Q: What does HSE give for Tl2Ti4O9 (C2/m, no. 12)?
A: The electronic dielectric constant is 4.83, the optical refractive index is 2.20, the Δn is 0.108, the normal-incidence reflectivity from ε_∞ is 0.140 and the electronic part of the polarisability (α_el) is 28.1 Å³ per formula unit.

Task: estimate the r2SCAN and PBEsol+U result for LaCrS3 (Pnma).
Answer: electronic dielectric constant 11.5, ionic dielectric constant ε_ion 9.67, optical refractive index 3.39, Δn 0.355, normal-incidence reflectivity from ε_∞ 0.296 and electronic part of the polarisability (α_el) 18.4 Å³ per formula unit

Task: estimate the r2SCAN+U and HSE06 result for MnCrAsO6 (P4_2nm, no. 102).
Answer: electronic dielectric constant 5.79, ionic dielectric constant ε_ion 8.71, optical refractive index 2.41, Δn 0.200, normal-incidence reflectivity from ε_∞ 0.170 and electronic part of the polarisability (α_el) 12.4 Å³ per formula unit

Q: What does HSE give for MgZnSe2 (Pnma, no. 62)?
A: The electronic dielectric constant is 4.35, the optical refractive index is 2.09, the Δn is 0.137, the normal-incidence reflectivity from ε_∞ is 0.124 and the electronic part of the polarisability (α_el) is 14.2 Å³ per formula unit.

Task: estimate the PBEsol+U result for pyrochlore Cu2Hg2SF6 (remark: has imaginary modes).
Answer: electronic dielectric constant 4.01, optical refractive index 2.00, Δn 0.006, normal-incidence reflectivity from ε_∞ 0.112, electronic part of the polarisability (α_el) 18.7 Å³ per formula unit and max. polar LO freq. 480 cm-1

Task: estimate the r2SCAN and r2SCAN+rVV10 result for Cd(C2H6OS)2(SCN)2 (P-1, no. 2).
Answer: electronic dielectric constant 2.85, ionic dielectric constant ε_ion 1.60, optical refractive index 1.69, Δn 0.210, normal-incidence reflectivity from ε_∞ 0.066 and electronic part of the polarisability (α_el) 29.4 Å³ per formula unit

Q: What does HSE give for GaAlSe2 (I4/mcm)?
A: The electronic dielectric constant is 8.76, the optical refractive index is 2.96, the Δn is 0.093, the normal-incidence reflectivity from ε_∞ is 0.245 and the electronic part of the polarisability (α_el) is 16.4 Å³ per formula unit.

Task: estimate the HSE result for Mg2CdZnS4 (I-42m).
Answer: electronic dielectric constant 4.41, optical refractive index 2.10, Δn 0.028, normal-incidence reflectivity from ε_∞ 0.126 and electronic part of the polarisability (α_el) 22.8 Å³ per formula unit

Q: What does HSE give for Ce3Si6N11 (P4bm, no. 100)?
A: The electronic dielectric constant is 4.93, the optical refractive index is 2.22, the Δn is 0.078, the normal-incidence reflectivity from ε_∞ is 0.144 and the electronic part of the polarisability (α_el) is 33.7 Å³ per formula unit.

Q: What does r2SCAN and r2SCAN+rVV10 give for MgCdZn2Te4 (I-42m, no. 121)?
A: The electronic dielectric constant is 6.91, the ionic dielectric constant ε_ion is 2.66, the optical refractive index is 2.63, the Δn is 0.005, the normal-incidence reflectivity from ε_∞ is 0.201 and the electronic part of the polarisability (α_el) is 39.2 Å³ per formula unit.

Task: estimate the r²SCAN result for NH4LiBeF4 (Pna2_1, no. 33).
Answer: electronic dielectric constant 1.86, ionic dielectric constant ε_ion 3.79, optical refractive index 1.36, Δn 0.007, normal-incidence reflectivity from ε_∞ 0.024 and electronic part of the polarisability (α_el) 5.29 Å³ per formula unit

Task: estimate the HSE result for YZnSbO (P4/nmm, no. 129).
Answer: electronic dielectric constant 10.0, optical refractive index 3.16, Δn 0.491, normal-incidence reflectivity from ε_∞ 0.270 and electronic part of the polarisability (α_el) 14.0 Å³ per formula unit